{"compound": "InGaZnO4 with an amorphous structure", "system": "O atom (neighbours Ga at 1.93 Å (which has 4 O), Zn at 2.04 Å (4 O), In at 2.07 Å (5 O), In at 2.45 Å (3 O); 3.47 Å from the defect) at an O vacancy holding one H (charge -1; as H on metal; the missing O was bonded to 1 Ga and 2 Zn; nearest metals Ga at 1.8 Å, Zn at 2.1 Å, In at 2.5 Å, Zn at 3.0 Å and Zn at 3.4 Å)", "method": "LAK ΔSCF on r2SCAN geometries", "remark": "not checked against measurements; a learned potential made the glass; metals trap two of the electrons, and in HSE06 such forms are almost never as stable as charge +1; includes a lasting rearrangement of the glass; without the cell's charged background, about 0.2 eV higher per unit of positive charge", "O 1s XPS binding energy shift vs. the mean over O atoms in the defect-free film [eV]": 0.90}